DFT results

Compound & Space group & Functional & Co–Sn nearest-neighbor distance [Å] & Sc–Co nearest-neighbor distance [Å] \\
\hline
tetragonal ScCo4Sn6 & I-42m & r2SCAN meta-GGA & 2.49 & 3.08 \\